- TiO₂ (anatase, 8 f.u.) with Ti partially replaced by 4 In and 4 Ta, stress-free P2/c cell, most stable atomic arrangement found, axes from the ideal anatase lattice (a ≤ b), evaluated for a single domain at 0 K with strain clamped: r2SCAN+rVV10 with PBEsol's Born charges and ε∞ (remark: this method missed its lab check) large-signal permittivity along b over ±1 MV/cm 12.2, induced polarisation along the b axis at 1 MV/cm 1.00 μC/cm2, b-axis energy storage density (ESD) at 1 MV/cm 0.50 J/cm³
- thermal ALD cycle RhH(PF₃)₄ → purge → Al(C₂H₅)₃ → purge for RhAl on the Al/Rh-terminated (110) surface of RhAl, doses: 10 Pa for 2 s then 100 Pa for 10 s, with 5 s purges: a mean-field microkinetic model on RPBE//rev-vdW-DF2 (worse than guessing on published processes) (remark: this model missed its lab check; growth from the precursor alone may be false; saturation is unsure, as dense layers rebuild the surface; no growth of RhAl, with solid C favoured; that may be false, as this functional puts deposition too far uphill; not yet steady) net Al deposition per ALD cycle at 400 °C 0.00 atoms/nm², net Rh deposition per ALD cycle at 400 °C 0.00 atoms/nm²